DFT results

tetragonal potassium sodium niobium oxide K2NaNbO4 (space group I-4, No. 82) | r2SCAN meta-GGA | first-neighbor distance r(Nb–O) 1.86 Å | first-neighbor distance r(Na–O) 2.27 Å | first-neighbor distance r(K–O) 2.59 Å
rhombohedral intermetallic LaPdPt2 (space group R-3m, No. 166) | r2SCAN meta-GGA | shortest Pt–Pt bond length 2.70 Å | first-neighbor distance r(Pd–Pt) 2.75 Å | first-neighbor distance r(La–Pt) 3.09 Å | first-neighbor distance r(La–Pd) 3.14 Å
AgMnO3 (space group P-1) | r2SCAN+U | first-neighbor distance r(Mn–O) 1.87 Å | first-neighbor distance r(Ag–O) 2.10 Å
trigonal potassium lithium tin chloride KLiSnCl6 (space group P-31c, No. 163) | r2SCAN+rVV10 | first-neighbor distance r(Sn–Cl) 2.45 Å | first-neighbor distance r(Li–Cl) 2.54 Å | first-neighbor distance r(K–Cl) 3.08 Å
rhombohedral intermetallic Ca2Pd3Pt (space group R-3m, No. 166) | r2SCAN meta-GGA | shortest Pd–Pd bond length 2.71 Å | first-neighbor distance r(Pd–Pt) 2.71 Å | first-neighbor distance r(Ca–Pd) 3.17 Å
NiRhGa2 (space group P4/mmm) | r2SCAN meta-GGA | first-neighbor distance r(Ni–Ga) 2.51 Å | first-neighbor distance r(Rh–Ga) 2.60 Å
monoclinic LaWO4Br (space group C2/m, No. 12) | r2SCAN meta-GGA | first-neighbor distance r(W–O) 1.76 Å | first-neighbor distance r(La–O) 2.44 Å | first-neighbor distance r(La–Br) 3.03 Å
orthorhombic intermetallic Ni4Sn (space group Imma, No. 74) | r2SCAN meta-GGA | shortest Ni–Ni bond length 2.34 Å | first-neighbor distance r(Ni–Sn) 2.57 Å
tetragonal barium rhodium boride BaRh4B4 (space group P42/n, No. 86) | r2SCAN meta-GGA | shortest B–B bond length 1.89 Å | first-neighbor distance r(Rh–B) 2.13 Å | first-neighbor distance r(Ba–B) 3.01 Å
tetragonal zirconium niobium ruthenium boride Zr2NbRu5B2 (space group P4/mbm, No. 127) | r2SCAN meta-GGA | first-neighbor distance r(Ru–B) 2.22 Å | first-neighbor distance r(Nb–Ru) 2.66 Å | first-neighbor distance r(Zr–B) 2.72 Å
ScPd2Ag (space group P4/mmm) | r2SCAN meta-GGA | first-neighbor distance r(Pd–Ag) 2.81 Å | first-neighbor distance r(Sc–Pd) 2.81 Å
trigonal barium yttrium vanadium fluoride Ba2YV2F11 (space group P32, No. 145) | r2SCAN+U | first-neighbor distance r(V–F) 2.03 Å | first-neighbor distance r(Y–F) 2.12 Å | first-neighbor distance r(Ba–F) 2.59 Å